First-principles data

r2SCAN+rVV10 predicts that the reaction SiH3(NSi2H6) → SiH2(NSi2H6)* + H* at a full inhibitor layer of aniline (bound by aniline → C6H6N* + ½ H2; 2.0 per nm²), less one molecule per cell, on bare W(110) (1.48 nm² cell) has a Bader charge of the reacting W atom at the transition state of 0.20 e, a Bader charge of the reacting Si atom at the transition state of 1.86 e and a Bader charge of the reacting H atom at the transition state of -0.38 e.